Computed values

At the DD-RSH-CAM level, Na2InBS4 (I-4) shows a calculated band-gap energy of 4.25 eV.

According to TM, Hf₆GaSi (P6̄m2) has a formation energy of -0.31 eV/atom.

At the MACE-MPA-0 (machine-learned potential) level, Ir₃Cu (I4/mmm) shows a G_VRH of 125.3 GPa, a Young's modulus (Voigt–Reuss–Hill average) of 332.0 GPa, an elastic stiffness c11 of 422.9 GPa, an elastic stiffness c12 of 262.9 GPa, an elastic stiffness c13 of 250.9 GPa and an elastic stiffness c33 of 465.7 GPa.

At the HSE06 hybrid DFT level, ScIn3N4 (P-43m) shows a calculated minimum direct band gap of 2.093 eV, a G_VRH of 54.37 GPa, a Young's modulus (Voigt–Reuss–Hill average) of 145.0 GPa, an elastic stiffness c11 of 184.4 GPa, an elastic stiffness c12 of 125.7 GPa and an elastic stiffness c44 of 82.07 GPa.

According to r2SCAN meta-GGA, Sn₂Zn₂SeTe₃ (I4/mmm) has an average volume per atom of 26.7 Å³ per atom.

At the PBEsol+DMFT level, Ti₅RuFe₄ (P4/mmm) shows a largest paramagnetic-state d-shell local moment at long times of 0.119 μ_B, a maximum short-time (τ = 0) d-shell moment of 1.657 μ_B and a quasiparticle mass enhancement 1/Z of 1.256.

At the r2SCAN meta-GGA level, Mg5BeS3Se3 (P3m1) shows an average volume per atom of 22.9 Å³ per atom.

At the mBEEF level, Ca2Sc2O5 (P4/mmm) shows an average volume per atom of 13.8 Å³ per atom.